Calculated properties

[r²SCAN] Sr2RhAl (R3m): density of states within about 0.2 eV of the Fermi level = 0.679 states/eV per atom, mean Fermi velocity = 4.554 10⁵ m/s
[GGA-PBEsol] V₅Pb (Cmmm): density of states within about 0.2 eV of the Fermi level = 0.922 states/eV per atom, shear modulus (Hill average) = 71.98 GPa, Young's modulus (Hill average) = 189.6 GPa, Poisson's ratio (Hill average) = 0.317, longitudinal speed of sound in a polycrystal = 5.525 km/s, transverse speed of sound in a polycrystal = 2.860 km/s
[r²SCAN] TiPt₈ (I4/mmm), -1% strain applied along the [110] axis: density of states within about 0.2 eV of the Fermi level = 0.890 states/eV per atom, energy relative to the unstrained cell = 0.867 meV/atom, uniaxial stress, positive in tension = -1.832 GPa
[r²SCAN] Co₄Pt₅In (P4/mmm): density of states within about 0.2 eV of the Fermi level = 0.742 states/eV per atom, spin polarisation near the Fermi level = -61.28 %, largest spin moment on one atom = 2.199 μB, orbital moment of the most magnetic element = 0.118 μB